Calculated properties

We ran r2SCAN+rVV10 on the reaction Nb-O + H2O → Nb-OH + H-O of one molecule with one Nb-O bond in amorphous Nb$_2$O$_5$ network (state: product, site: one 3.99 Å bond selected for low TS energy, attacked Nb neighbours: 6 O, leaving O neighbours: 2 Nb, angles to the bond at O: 55°, 167°) (remark: a learned potential made the glass; other bonds change too; the molecule splits at another bond first; the attacked bond doesn't fully break) and found that its distance of the departing oxygen atom from the attacked niobium atom is 3.73 Å, its interatomic distance from the attacked Nb center to the O of the reacting molecule is 1.82 Å, its r(O_mol···H_transferred) is 2.43 Å and its distance d(O–H) between the leaving and transferred atoms is 0.98 Å.